Simulation summary

## trigonal Zn₃S₂Se (P3m1, trigonal), biaxial ε_∥ = +1.5%, (0001) plane
Stillinger-Weber (force field) results
strain energy per atom: 3.759 meV per atom
mean in-plane stress (negative in compression): 1.943 GPa

## rhombohedral ordered Cd₀.₅Zn₀.₅Se₀.₅Te₀.₅ (R3m, rhombohedral), biaxial ε_∥ = -0.8%, (0001) plane
DFT (PBE) results
strain energy per atom: 1.149 meV per atom
mean in-plane stress (negative in compression): -0.716 GPa

## trigonal Sr₃MgNb₂O₉ (P3̄m1, trigonal), +1% axial strain in the [112̄0] direction
DFT (PBE) results
strain energy per atom: 0.837 meV per atom
axial stress under uniaxial loading (tensile positive): 1.993 GPa

## rhombohedral Nb₃V₃As₂ (R32, rhombohedral), +0.8% axial strain in the [112̄0] direction
SevenNet-l3i5 (machine-learned potential) results
strain energy per atom: 0.588 meV per atom
axial stress under uniaxial loading (tensile positive): 1.560 GPa

## B33 ZrNi, biaxial ε_∥ = -0.8%, (001) plane
EAM (force field) results
remark: doubtful: it relaxed to a cell whose proportions differ from the given one's by over 8%
strain energy per atom: 1.153 meV per atom
mean in-plane stress (negative in compression): -1.542 GPa

## CoZnO2 (P3m1), +1.2% biaxial strain in the (0001) plane
rigid-ion Morse (force field) results
strain energy per atom: 1.649 meV per atom
mean in-plane stress (negative in compression): 1.833 GPa

## orthorhombic Ga₆NP₅ (C222, orthorhombic), biaxial ε_∥ = +2.4%, (001) plane
PET-OMat-S (machine-learned potential) results
strain energy per atom: 9.060 meV per atom
mean in-plane stress (negative in compression): 3.107 GPa

## rutile TiO₂, +3% axial strain in the [001] direction
revPBE results
strain energy per atom: 10.13 meV per atom
axial stress under uniaxial loading (tensile positive): 9.812 GPa

## Cd4S3Se (Pmm2), +1.6% biaxial strain in the (001) plane
Stillinger-Weber (force field) results
strain energy per atom: 4.429 meV per atom
mean in-plane stress (negative in compression): 1.694 GPa

## trigonal Ga₆P₅As (P3m1, trigonal), [0001], [11̄00] shear strain component = +2.25%
PET-MAD-S 1.6 (machine-learned potential) results
strain energy per atom: 1.372 meV per atom
shearing stress: 0.925 GPa

## luzonite-type In₀.₂₅Ga₀.₇₅As, biaxially strained by +2.4% in the (001) plane, cell otherwise fixed
GFN1-xTB (tight binding) results
strain energy per atom: 10.83 meV per atom
mean in-plane stress (negative in compression): 2.811 GPa

## rhombohedral ordered Mg₀.₆₂₅Zn₀.₃₇₅O (R3m, rhombohedral), biaxial ε_∥ = -1%, (0001) plane
rigid-ion Morse (force field) results
strain energy per atom: 2.309 meV per atom
mean in-plane stress (negative in compression): -3.988 GPa

## natrite (Na₂CO₃), biaxial ε_∥ = +2%, (010) plane
DFT (PBE) results
strain energy per atom: 1.724 meV per atom
mean in-plane stress (negative in compression): 1.358 GPa

## trigonal ordered Ge₀.₆₂₅Si₀.₃₇₅ (P3m1, trigonal), biaxial ε_∥ = +0.5%, (0001) plane
Tersoff (force field) results
strain energy per atom: 0.629 meV per atom
mean in-plane stress (negative in compression): 0.947 GPa

## trigonal Al₃As₂Sb (P3m1, trigonal), +1.5% axial strain in the [0001] direction
DFT (PBEsol) results
strain energy per atom: 1.912 meV per atom
axial stress under uniaxial loading (tensile positive): 1.666 GPa

## Ag2InGaS4 (I-4), +3.6% shear strain between [001] and [100]
PET-OMAD-S (machine-learned potential) results
strain energy per atom: 2.100 meV per atom
shearing stress: 0.855 GPa

## hexagonal Cu₄Zn (P6̄m2, hexagonal), [0001], [112̄0] shear strain component = +5.4%
PET-OMAD-S (machine-learned potential) results
strain energy per atom: 4.805 meV per atom
shearing stress: 2.416 GPa

## fluorite CaF₂, [001], [110] shear strain component = +4.5%
revPBE results
strain energy per atom: 2.214 meV per atom
shearing stress: 1.078 GPa

## rhombohedral Ti₄HfCN₄ (R3m, rhombohedral), biaxial ε_∥ = -2.25%, (0001) plane
GFN1-xTB (tight binding) results
strain energy per atom: 13.02 meV per atom
mean in-plane stress (negative in compression): -11.03 GPa

## monoclinic Y₂TaAsO₈ (Cm, monoclinic), biaxial ε_∥ = -1%, (100) plane
DFT (PBE) results
strain energy per atom: 2.189 meV per atom
mean in-plane stress (negative in compression): -2.825 GPa

## trigonal GaAl₂Sb₃ (P3m1, trigonal), biaxial ε_∥ = +1.6%, (101̄0) plane
PET-OMAD-S+D3(BJ) (machine-learned potential) results
strain energy per atom: 4.623 meV per atom
mean in-plane stress (negative in compression): 1.622 GPa

## trigonal InGaAlSb₃ (P3m1, trigonal), biaxial ε_∥ = -1.2%, (0001) plane
DFT (PBEsol) results
strain energy per atom: 3.383 meV per atom
mean in-plane stress (negative in compression): -1.317 GPa

## monoclinic Ga₆N₅P (Cm, monoclinic), biaxial ε_∥ = +1%, (001) plane
DFT (PBE) results
strain energy per atom: 2.167 meV per atom
mean in-plane stress (negative in compression): 2.695 GPa

## w-BN (P6₃mc, hexagonal), biaxially strained by -2.25% in the (0001) plane, cell otherwise fixed
PET-OMat-S (machine-learned potential) results
strain energy per atom: 21.69 meV per atom
mean in-plane stress (negative in compression): -26.86 GPa

## monoclinic Mg₃Al₂N₄ (C2/c, monoclinic), +3% axial strain in the [001] direction
DFT (PBE) results
strain energy per atom: 3.889 meV per atom
axial stress under uniaxial loading (tensile positive): 4.093 GPa

## trigonal Ga₅AlN₆ (P3m1, trigonal), [112̄0] axis strained by +1%, remaining dimensions unchanged
GFN1-xTB (tight binding) results
strain energy per atom: 0.694 meV per atom
axial stress under uniaxial loading (tensile positive): 1.714 GPa

## monoclinic MgSn₃Zn₂O₆ (Pm, monoclinic), biaxial ε_∥ = -1%, (001) plane
MACE-MPA-0+D3(BJ) (machine-learned potential) results
strain energy per atom: 0.976 meV per atom
mean in-plane stress (negative in compression): -1.023 GPa

## tetragonal NiAu₂O₄ (I4₁/a, tetragonal), biaxial ε_∥ = +1%, (001) plane
DFT (PBE) results
strain energy per atom: 1.827 meV per atom
mean in-plane stress (negative in compression): 2.458 GPa

## MoSSe, two-dimensional (2D) nanosheet, -3% in-plane biaxial strain
Stillinger-Weber (force field) results
strain energy per atom: 23.90 meV per atom
mean in-plane 2D stress (positive = tensile): -4.578 N/m

## tetragonal La₅Si₃ (I4/mcm, tetragonal), [100], [001] shear strain component = +3.6%
PET-MAD-S 1.6 (machine-learned potential) results
strain energy per atom: 3.160 meV per atom
shearing stress: 1.010 GPa

## rhombohedral PdAu (R3̄m, rhombohedral), biaxial ε_∥ = +1.2%, (101̄0) plane
PET-MAD-S 1.6 (machine-learned potential) results
strain energy per atom: 1.924 meV per atom
mean in-plane stress (negative in compression): 1.609 GPa

## tetragonal NiSi₃P₄ (I4̄2m, tetragonal), biaxially strained by +1.5% in the (110) plane, cell otherwise fixed
DFT (PBEsol) results
strain energy per atom: 6.294 meV per atom
mean in-plane stress (negative in compression): 3.826 GPa